Calculated properties

| crystal | symmetry | system | method | result |
|---|---|---|---|---|
| Zr4ZnC2Bi | P-6m2 | -1% biaxial strain in the (10-10) plane | r2SCAN meta-GGA | density of states within about 0.2 eV of the Fermi energy 0.525 states/eV per atom; total energy per atom referenced to zero strain 2.417 meV per atom; mean in-plane stress (negative in compression) -2.166 GPa |
| C3H3BrN2O3 | P21/m, no. 11 | - | HSE12+SOC | calculated band gap 4.55 eV |
| TaCo2B | P21/c | - | HSE06 hybrid DFT | ΔEf -0.20 eV/atom |
| In2TiCl6 | P-3m1 | - | SCAN+rVV10 | ΔEf -1.53 eV/atom |